monoclinic HfO2, H_i–C_O complex, on O bonded to 3 Hf at 2.08 Å on average, magnetization 0 μB per cell at charge +3 and 1 μB per cell at charge +2, not the lowest-energy form at charge +3 / DFT-HSE06 (remark: it has rearranged away from the named sites; one charge is never the lowest (negative U); one vibration describes it poorly; such values missed their lab check) / Huang Rhys factor (charge +3, from the geometry of charge +2) 33 / effective phonon energy (charge +3, along the +3/+2 configuration coordinate) 63 meV / effective phonon energy (charge +2, along the +3/+2 configuration coordinate) 39 meV